First-principles data

Crystal  Space group  System  Theory  Remark  Result
InGaZnO4  P2/m  O–W complex (O_i–W_In), with its cations ordered, on the In site with 6 O neighbours at a mean 2.19 Å, net spin 0 μB at charge +3 and 1 μB at charge +2, in a metastable form at charge +2  DD-r²SCAN + one-dimensional multiphonon theory with HSE06 coupling  one charge is never the lowest (negative U); from an extrapolated curve; such values missed their lab check badly, and real capture can be far faster  direct non-radiative multiphonon capture cross-section for electrons at room temperature, defect initially in charge state +3 3.9e-14 cm²
β-Ga2O3  -  vacancy–Li complex (V_O–Li_Ga), on the O site with 3 Ga neighbours at a mean 1.91 Å and the Ga site with 6 O neighbours at a mean 2.00 Å, net spin 1 μB at charge -1 and 0 μB at charge -2, in a metastable form at charge -2  r²SCAN + one-dimensional multiphonon theory with HSE06 coupling  one charge is never the lowest (negative U); the host also self-traps holes; from an extrapolated curve; other routes probably dominate; such values missed their lab check badly, and real capture can be far faster  σp (direct multiphonon, 300 K, q = -2) 1e-15 cm²